DFT results

At the DFT (PBEsol) level, HfMo2TiN2 (Pm) shows a V/N of 12 Å³ per atom.

According to r²SCAN+SOC, Hg<sub>7</sub>PbSSe<sub>7</sub> (P3m1) has a V/N of 30 Å³ per atom.

According to DFT (LDA), double perovskite strontium aluminum niobate (under biaxial strain of -0.5% in the (110) plane) has a V/N of 11 Å³ per atom.

At the PET-OMat-S (machine-learned potential) level, Ni<sub>2</sub>PtFe (F222) shows a V/N of 12 Å³ per atom.